Simulation summary

CCHCHCH(C)O on Ru(10-11) | RPBE//rev-vdW-DF2 (remark: the same calculation in rev-vdW-DF2 missed its lab check) | formation energy (against CH4(g), H2O(g) and H2(g)) 6.77 eV
Mo(cyclo[C(CHCH3)CHCHCHCHCH]) adsorbed on Mo(111) | RPBE//rev-vdW-DF2 (remark: the same calculation in rev-vdW-DF2 missed its lab check) | formation energy (against Mo(s), CH4(g) and H2(g)) 7.90 eV
self-trapped holes (a peroxide at charge +2) in amorphous InGaZnO4 of low density (4.75 g/cm³), on atoms within a few Å of an O site at the top of the valence band, originally bonded to Zn at 1.92 Å, Zn at 1.94 Å, In at 2.12 Å, Fermi level at the conduction band minimum, against the perfect film | DD-PBE0 (remark: a learned potential made the glass; not checked against measurements, and a related check on crystals missed; a single hole may be bound too weakly; one site in one model) | formation energy (charge +1) 2.68 eV